Q: What does r²SCAN on HSE06 geometries give for a substitutional boron impurity at the silicon site neighboring a substitutional carbon impurity at the oxygen site (B(Si)–C(O)) in quartz (SiO2) (space group P3221) (charge -1, spin 1, about C1 symmetry, nucleus: Si with 3 O at 1.63 to 1.64 Å and 1 C at 1.78 Å, 1.78 Å from the atom with the most spin) (remark: the isotropic part lacks core polarization)?
A: The isotropic hyperfine constant a(²⁹Si) is 32.4 MHz and the axial component b of the ²⁹Si hyperfine tensor (A∥ = a + 2b) is 2.89 MHz.

Task: estimate the HSE result for a substitutional titanium impurity at the silicon site (Ti(Si)) in 4H-SiC (4H polytype, charge -1, spin 1/2, on the quasi-cubic site of Si, about C1 symmetry, nucleus: Si with 4 C at 1.84 to 1.90 Å, 3.18 Å from the atom with the most spin, the lower in isotropic coupling's size of 2 such) (remark: not fully relaxed; sensitive to the k-mesh; the isotropic part lacks core polarization).
Answer: isotropic hyperfine constant a(²⁹Si) -26.4 MHz and axial component b of the ²⁹Si hyperfine tensor (A∥ = a + 2b) -1.05 MHz

Task: estimate the HSE result for a substitutional boron dopant neighboring a substitutional sulfur dopant (B(Si)–S(Si)) in diamond cubic Si (charge 0, spin 1/2, about C3v symmetry, nucleus: Si with 4 Si at 2.35 to 2.36 Å, 3.41 Å from the atom with the most spin, mean of 3 alike) (remark: probably depends on the cell's size; the isotropic part lacks core polarization).
Answer: isotropic hyperfine constant a(²⁹Si) -35.8 MHz and axial component b of the ²⁹Si hyperfine tensor (A∥ = a + 2b) -1.78 MHz

Task: estimate the PBEsol on HSE06 geometries result for a substitutional aluminum impurity at the silicon site neighboring the nitrogen vacancy (Al(Si)–V(N)) in sinoite (Si2N2O) (charge -1, spin 1/2, about C1 symmetry, nucleus: Si with 1 O at 1.63 Å and 3 N at 1.70 to 1.72 Å, 5.81 Å from the atom with the most spin) (remark: the isotropic part lacks core polarization).
Answer: isotropic hyperfine constant a(²⁹Si) -26.8 MHz and axial component b of the ²⁹Si hyperfine tensor (A∥ = a + 2b) -2.05 MHz

Task: estimate the PBEsol on HSE06 geometries result for Fe on Si's site in beta-Si3N4 (space group P63/m) (charge -1, spin 5/2, about Cs symmetry, nucleus: Si with 4 N at 1.68 to 1.74 Å, 3.07 Å from the atom with the most spin) (remark: the isotropic part lacks core polarization).
Answer: isotropic hyperfine constant a(²⁹Si) -1.99 MHz and axial component b of the ²⁹Si hyperfine tensor (A∥ = a + 2b) -0.48 MHz